DFT results

formula	space group	system	method	remark	result
α-quartz SiO2	P3221	F on O's site next to Mg on Si's site, net spin 0 μB at charge +1 and 1 μB at charge 0	HSE06 + one-dimensional multiphonon theory	it has rearranged away from the named sites; one vibration describes it poorly; from an extrapolated curve; other routes probably dominate; such values missed their lab check badly, and real capture can be far faster	direct nonradiative multiphonon electron capture cross section at T = 300 K, initial charge state +1 9.6e-15 cm²; direct nonradiative multiphonon electron capture cross section at T = 150 K, initial charge state +1 1.1e-14 cm²; direct nonradiative multiphonon electron capture cross section at T = 450 K, initial charge state +1 1e-14 cm²; direct multiphonon electron capture coefficient at 300 K for the defect in charge state +1 1.6e-07 cm³/s; thermal activation energy of σ$_{n}$ near 300 K, electron capture at q = +1 0.00 eV
SiH$_{3}$SiH$_{2}$SiH$_{2}$ on Si-precovered (13.4 nm⁻²) Ni-terminated δ-Ni$_{2}$Si(100), b<a<c	-	simulation cell of 1.05 nm² in the surface plane	optB88-vdW//rev-vdW-DF2	the same calculation in rev-vdW-DF2 missed its lab check on clean surfaces; the surface itself rearranges; an adsorbate has partly split	change in E$_{ads}$ with respect to the pristine surface (positive = less strongly bound) 2.17 eV
beta-gallium sesquioxide	-	$\mathrm{Ni_{i}}$ center, defect conc. 1E20/cm3, q = +2, 2 unpaired e⁻, excl. free-carrier scattering	r2SCAN + T-matrix and Boltzmann transport	this method missed its lab check on dopants that give free carriers; the defect's scattering is probably a little low; leaves out scattering by the defect's spin or reorientation; the longest shear waves are probably too slow	average phonon-defect scattering rate at 1 THz due to force-constant changes only 0.79 ns⁻¹
aminated (001)-oriented monoclinic HfO$_{2}$ with surface densities of 3.8 nm⁻² for bridging NH$_{2}$ and 3.8 nm⁻² for bridging OH	-	surface O atom (bonded to 2 Hf, and to B of the adsorbate; 0.2 Å below the adsorbate-free surface's top heavy atom) beside intact adsorbed BCl3, adsorption density 0.95 nm⁻²	r2SCAN ΔSCF on r2SCAN+rVV10 geometries	its lab check passed, but had no case like this; the surface is metastable, as it has a lower form	O 1s binding energy (referenced to the vacuum level of the adsorbate-free surface, calibrated to one measured line) 535.74 eV; O 1s binding energy shift relative to the substrate peak 1.03 eV; initial-state term of ΔE$_{B}$(O 1s) relative to the substrate line 0.45 eV; ΔBE_final(O 1s) vs. substrate peak 0.58 eV
monoclinic zirconium(IV) oxide	-	($\mathrm{La_{Zr}}$ + $\mathrm{Ta_{Zr}}$) complex, charge +1, spin 1/2, about C1 symmetry, nucleus: Zr with 7 O at 2.01 to 2.71 Å, 2.71 Å from the atom with the most spin	HSE06	hardly checked against measurements for such a metal; a lower, rearranged state exists; the isotropic part lacks core polarization	b(⁹¹Zr) (axial hf coupling, A∥ = a + 2b) 0.52 MHz
VSi2	P6222	F trapped at a vacancy of Si, F next to 2 V and 4 Si, including the vacancy's formation, F taken from HF with release of H2, removed Si referred to the pure element	r2SCAN+rVV10 on rescaled r2SCAN geometries	not checked against measurements	heat of solution without zero-point correction 3.34 eV; energy of dissolution (r2SCAN ZPVE included) 3.27 eV
α-aluminum(III) oxide	-	($\mathrm{Ga_{Al}}$ + $\mathrm{Cu_{i}}$) complex, charge 0, spin 1/2, about C3 symmetry, nucleus: O with 4 Al at 1.81 to 1.99 Å, 4.33 Å from the atom with the most spin, mean of 3 alike	HSE06	this charge is never the stable one	¹⁷O A-tensor eigenvalue of smallest magnitude -6.16 MHz; ¹⁷O HFC principal value A$_{ii}$ (second largest in magnitude) -6.24 MHz; principal component of A(¹⁷O) with the largest absolute value -8.35 MHz; A$_{iso}$^core(¹⁷O) 0.37 MHz
HfZrO$_{4}$ (hafnium zirconate)	No. 7	($\mathrm{Mg_{Hf}}$ + $\mathrm{Sr_{Hf}}$) complex, polar orthorhombic polymorph, (001) planes occupied alternately by hafnium and zirconium, defect with net charge -1, electron spin 1/2 and symmetry close to C1	HSE06	this charge is never the stable one	total net spin on hafnium atoms 0.00 electrons; total net spin on magnesium atoms 0.00 electrons; total net spin on oxygen atoms 1.00 electrons; total net spin on strontium atoms 0.01 electrons; total net spin on zirconium atoms -0.01 electrons
beta-trisilicon tetranitride	-	($\mathrm{Al_{Si}}$ + $\mathrm{C_{N}}$) complex, most stable configuration of each charge state	r²SCAN	the pair may not be bound; the supercell may bias an open shell's anisotropy; not checked against measurements	strain derivative of the defect formation energy, dE_f/dε, for biaxial tension in the (001) plane, q = -1, E$_{F}$ at the VBM -166 meV/%; minimum ∂E$_{form}$/∂ε over orientations, uniaxial tension along [100] with lateral relaxation, charge state -1, Fermi level at E$_{v}$ -58 meV/%; strain coefficient of the formation energy (tension positive) for uniaxial loading along [100] with free lateral relaxation, most positive over orientations, charge -1, Fermi level at E$_{V}$ -35 meV/%
dissociation of adsorbed Al(CH$_{3}$)$_{3}$ into adsorbed Al(CH$_{3}$)$_{2}$ and CH$_{3}$ on Al-terminated Al$_{3}$Ti(110) with 15.0 preadsorbed F atoms per nm²	-	simulation cell of 1.4 nm² in the surface plane	harmonic transition-state theory on r2SCAN+rVV10//rev-vdW-DF2	the same calculation in rev-vdW-DF2 missed its lab check on clean surfaces' barriers; the surface itself rearranges; the layer rearranges into a lower form than its reference; the layer has a lower arrangement that the search missed; the saddle has no imaginary mode on a rigid slab; may include a further rebuilding of the surface; the saddle is mainly another motion than the bond's breaking	log10 of the reverse rate constant in s⁻¹ at 300 °C, per site at unit coverages -7.0
bare Mo(110)	-	C atom (bonded to H and 2 C, and to Mo of the surface; C-C 1.43 to 1.45 Å, C-surface Mo 2.20 Å; one of 2 alike) of intact adsorbed pyridine, coverage 0.89 per nm²	r2SCAN ΔSCF on r2SCAN+rVV10 geometries	not checked against measurements	core-level C 1s binding-energy shift (relative to C bonded to H and 2 C in gaseous pyridine, the lower in binding energy of 2 such, after adding the adsorbate-free surface's work function) -2.09 eV; initial-state part of the C 1s shift (relative to C bonded to H and 2 C in gaseous pyridine, the lower in binding energy of 2 such, after adding the adsorbate-free surface's work function) 0.90 eV; final-state (screening) part of the C 1s shift (relative to C bonded to H and 2 C in gaseous pyridine, the lower in binding energy of 2 such, after adding the adsorbate-free surface's work function) -2.99 eV
4H-SiC	P63mc	Al on Si's site next to Mg on Si's site, 4H polytype, charge -1, spin 1, on the hexagonal site of Si and the quasi-cubic site of Si, about Cs symmetry, nucleus: C with 3 Si at 1.86 to 1.87 Å and 1 Mg at 2.15 Å, 3.55 Å from the atom with the most spin	HSE06	-	¹³C hyperfine A-tensor eigenvalue closest to zero -1.76 MHz; principal ¹³C hyperfine coupling constant of intermediate magnitude -2.09 MHz; A(¹³C) principal value (largest in magnitude) 70.7 MHz; core spin-polarisation contribution to the ¹³C Fermi contact term -28.4 MHz
(3OH + H$_{2}$O)/GaN(0001) with one adsorbate on each top-layer Ga	-	Cl atom (bonded to Ga of the surface; accepting an H bond from O) of reacted SiMe3Cl (split into C3H10OSi (with OH from the slab, with no bond to the surface) and Cl (on Ga)), adsorption density 0.95 nm⁻²	r2SCAN ΔSCF on r2SCAN+rVV10 geometries	its lab check passed, but had no case like this; the slab has an unscreened polarization field; the surface is metastable, as it has a lower form; the slab's own field lowers the top's lines by roughly 0.2 eV against the substrate's; other products may be lower	Cl 2p3/2 binding energy (referenced to the vacuum level of the adsorbate-free surface, calibrated to one measured line) 203.53 eV
clean Si(001)-(2×1) surface	-	reaction BH3(g) → BH2* + H* (dissociative adsorption) at neighbouring atoms of two dimers in one row (bare Si and bare Si), 2.36 nm² slab cell	RPBE//r2SCAN+rVV10	r2SCAN+rVV10 missed its lab check on barriers; a higher saddle may lie on the way; the path was followed in a higher electronic state; the saddle covers only a later part of the step; the saddle covers only part of the step	ΔE‡_rev 0.37 eV
adsorbate-free CoO(100)	-	reaction CoCl2* + CO(g) → CoCl2(CO)* at a top Co atom (originally bonded to 5 O), lateral cell area of 1.42 nm²	rev-vdW-DF2//r2SCAN+rVV10	not checked against measurements; a state may be metastable; another spin state is close in energy; its electronic state is in doubt	reaction energy for uptake of the ligand -1.42 eV
TiSi$_{2}$ (titanium disilicide)	No. 70	freestanding [100]-oriented nanowire, 1.57 nm in diameter,, axes chosen so that a < b < c, 66-atom Ti$_{22}$Si$_{44}$ repeat unit, axial transport at 300 K	RPBE on rescaled r2SCAN geometries	not checked against measurements; partly reconstructed from the ideal cut	ballistic Landauer conductance at μ − E$_{F}$ = -0.2 eV 12.0 G₀; ballistic Landauer conductance at μ − E$_{F}$ = -0.1 eV 11.3 G₀; ballistic Landauer conductance at μ − E$_{F}$ = +0.1 eV 9.54 G₀; ballistic Landauer conductance at μ − E$_{F}$ = +0.2 eV 7.50 G₀
AlN (aluminium nitride)	-	($\mathrm{Mg_{Al}}$ + $\mathrm{S_{N}}$) complex, charge +1, spin 1/2, about Cs symmetry, nucleus: Al with 4 N at 1.87 to 1.90 Å, 1.9 Å from the atom with the most spin, mean of 2 alike	HSE06	the isotropic part lacks core polarization	isotropic component of the aluminum-27 hyperfine interaction -26.3 MHz; ²⁷Al anisotropic hyperfine constant b (A∥ = a + 2b) 0.74 MHz
WCl$_{6}$ on Si-terminated tetragonal WSi$_{2}$(112) with 4.8 preadsorbed I atoms per nm²	-	simulation cell of 1.24 nm² in the surface plane	optB88-vdW//rev-vdW-DF2	the same calculation in rev-vdW-DF2 missed its lab check on clean surfaces; the layer rearranges into a higher form than its reference, and a lower one may exist	adsorption energy (negative values indicate binding) -0.63 eV
Si dangling bond (backed by two Si and one Ge) with added H near the interface of nitrided SiO2 on Si0.75Ge0.25(110) strained to Si	-	0.7 angstroms inside the Si$_{0.75}$Ge$_{0.25}$ from interface 1	r²SCAN	one site in one model; shallow levels aren't counted; a lower structure may be missing	stable charge state for E$_{F}$ from E$_{V}$ to E$_{C}$ in Si$_{0.75}$Ge$_{0.25}$ 0.00 e
decomposition of adsorbed CCHCHCHC to adsorbed CHCHCHC and adsorbed atomic carbon on the Pt(111) surface	-	-	rev-vdW-DF2	the barrier may be too low, as DFT didn't follow the whole path	TS bond distance of the cleaving C–C bond 2.22 angstrom; transition-state imaginary-mode wavenumber with immobile slab atoms, sign dropped 176 cm-1; net atomic Bader charges summed over the adsorbate in the transition state -0.39 e; zero-point vibrational energy correction to the forward reaction barrier -0.05 eV
InGaZnO$_{4}$ (indium gallium zinc oxide)	No. 10	($\mathrm{Hf_{In}}$ + $\mathrm{F_{i}}$) complex, ordered-cation cell, In site, coordination number 6 (O), d$_{avg}$ = 2.19 Å, M = 1 μB (q = +1), M = 0 μB (q = 0), metastable at q = +1	HSE06 + one-dimensional multiphonon theory	other routes probably dominate; such values missed their lab check badly, and real capture can be far faster	direct nonradiative multiphonon electron capture cross section at T = 300 K, initial charge state +1 3.3e-17 cm²; direct nonradiative multiphonon electron capture cross section at T = 150 K, initial charge state +1 1.8e-17 cm²; direct nonradiative multiphonon electron capture cross section at T = 450 K, initial charge state +1 4.2e-17 cm²; direct multiphonon electron capture coefficient at 300 K for the defect in charge state +1 7.7e-10 cm³/s; thermal activation energy of σ$_{n}$ near 300 K, electron capture at q = +1 0.02 eV
amorphous InGaZn$_{4}$O$_{7}$ with an amorphous Al$_{2}$O$_{3}$ overlayer	-	O atom (bonded to 1 Al at 1.80 Å, 1 Ga at 1.90 Å and 2 Zn at 2.01 to 2.19 Å; 2.6 Å from the defect's centre; 0.4 Å into the amorphous Al2O3 from the interface) at an O vacancy with added N (charge +2; spin moment 1 μB; 0.6 Å into the amorphous InGaZn4O7 from the interface) in a stack	PBEsol ΔSCF on HSE06 geometries	atoms' shifts narrowly missed their lab check; one small model of the interface; the mean of any spin-split line; includes a wider rearrangement of the stack	E$_{B}$ − ⟨E$_{B}$⟩ for O 1s (average taken inside the amorphous Al$_{2}$O$_{3}$ without the defect) 0.50 eV
solid Mn(C3HF4)(CO)5 (C3HF4 has SMILES FC(F)=[C-]C(F)F)	-	molecular crystal, space group P21/c, 4 formula units per primitive cell	r2SCAN+rVV10//rev-vdW-DF2	the same calculation in rev-vdW-DF2 missed its lab check on differences between like compounds	static energy of sublimation ΔE$_{sub}$, phonons and molecular vibrations excluded 98.8 kJ mol⁻¹; enthalpy of sublimation at 298 K 93.7 kJ mol⁻¹
gas-phase ion-pair formation e⁻ + As(NHMe)3 → As(NHMe)2⁻ + NHMe⁺ (rearranged) + e⁻	-	-	PBE0-D3(BJ)//ωB97X-D3(BJ)	not checked against measurements	thermochemical onset at 0 K 8.01 eV
reaction Ti(cyclo[CCHCHCHCH])* → Ti* + cyclo[CCHCHCHCH]* on Al-terminated γ-TiAl(110) precovered with 15.3 Al per nm²	-	simulation cell of 1.37 nm² in the surface plane	r2SCAN+rVV10//rev-vdW-DF2	this method puts whole depositions too far uphill; the surface itself rearranges; the layer rearranges into a higher form than its reference, and a lower one may exist; the energy of spin polarization is rev-vdW-DF2's; the slab's lower magnetic state isn't used	reaction energy for separately adsorbed reactants and products 1.96 eV
H-elimination step cyclo[C(CH$_{2}$)CHCHCHCH]* → cyclo[C(CH)CHCHCHCH]* + H* on an Rh(100) slab	-	-	harmonic transition-state theory on optB88-vdW//rev-vdW-DF2	the same calculation in rev-vdW-DF2 missed its lab check on barriers	log10 k$_{fwd}$ (s⁻¹) at 200 °C 4.4; log10 k$_{fwd}$ (s⁻¹) at 300 °C 5.9; log10 k$_{fwd}$ (s⁻¹) at 400 °C 7.0; log10 of the reverse rate constant in s⁻¹ at 300 °C, per site at unit coverages 7.9; log10 γ at 300 °C, γ = reaction probability per gas-surface collision 0.0
SiH$_{3}$Cl at Si-terminated MoSi$_{2}$(112) (tetragonal polymorph) precovered by 4.0 N(CH$_{3}$)$_{2}$ per nm²	-	simulation cell of 1.24 nm² in the surface plane	RPBE//rev-vdW-DF2	the same calculation in rev-vdW-DF2 missed its lab check on clean surfaces	adsorption energy (negative values indicate binding) 0.21 eV; change in E$_{ads}$ with respect to the pristine surface (positive = less strongly bound) 0.07 eV
the reaction Ru(acac)2* + O* → Ru(acac)* + CH3C(O)2CHC(CH3)O* on Ru(10-11)	-	acac: acetylacetonate	optB88-vdW//rev-vdW-DF2	this method puts whole depositions too far uphill; close to its periodic image, so may depend on the cell's size	reaction energy for separately adsorbed reactants and products 0.26 eV
cubic diamond (carbon)	-	($\mathrm{Sn_{C}}$ + $\mathrm{V_{C}}$) complex, charge +1, spin 1/2, about C2h symmetry, nucleus: C with 4 C at 1.51 to 1.56 Å, 1.51 Å from the atom with the most spin, mean of 4 alike	r2SCAN on HSE06 geometries	-	spin-up minus spin-down electron count in the atom's Voronoi cell 0.003 electrons
hydroxylated wurtzite ZnO(0001), with 5.6 bridging OH per nm²	-	ordered monolayer of the aminosilane C10H17NSi (O-H* + R-SiMe2(NMe2) → O-SiMe2R* + HNMe2, R = phenyl), 2.22 molecules per nm², 2 per cell	r2SCAN+rVV10 on rev-vdW-DF2 geometries	this kind of calculation missed its lab check; the polar slab has an unscreened field; such changes were mostly too negative	surface-dipole contribution to the work function change on coating (vacuum-level step, no band bending) 0.72 eV
Ga3AlP4	P-43m	Pd on Ga's site, an ordered alloy	DD-RSH-CAM	-	most positive thermodynamically stable charge state 1 e
a-ZnSnO$_{3}$	-	reaction Zn-O + NH3 → Zn-NH2 + H-O of one molecule with one Zn-O bond, at a representative 2.1 Å Zn–O bond, attacked Zn coordinated by 6 O, leaving O by 3 Zn and 1 Sn at 89°, 107° and 148° to the bond	r2SCAN+rVV10	this method missed its lab check on reaction energies; a learned potential made the glass; other bonds change too; the search is unsure in glasses with a metal; the energy may include a settling of the glass	free energy change of the reaction at 25 °C with every gaseous species at 1 bar 2.04 eV; free energy change of the reaction at 400 °C with every gaseous species at 1 bar 2.73 eV; free energy change of the reaction at 900 °C with every gaseous species at 1 bar 3.63 eV